Calculated properties

(100) cleavage with He occupying interstitial sites on the fracture plane in Cu [Fm-3m] (Γ_He = 3.92 nm⁻² (1 per 4 primitive 2D cells), cell charge q = 0, cut between atomic planes spaced by 1.79 Å, post-cleavage state with He on the geometry-optimized surface) was studied in r2SCAN, where its Bader charge on He equals 0.00 e and its minimum He-Cu distance equals 4.086 angstrom.

Within r2SCAN+rVV10, one He atom in amorphous TiSi2O6 (at one cell's bottleneck, in a ring of 3 Ti, 3 Si and 6 O atoms, centred 2.26 Å from the nearest atom of the undisturbed glass, closest contact He to O 2.40 Å, at the transition state) (remark: a learned potential made the glass) is found to have a Bader charge on He of -0.03 e, a largest shift in position of a host atom of 0.14 angstrom and a strain energy E$_{strain}$ of the host glass of 0.03 eV.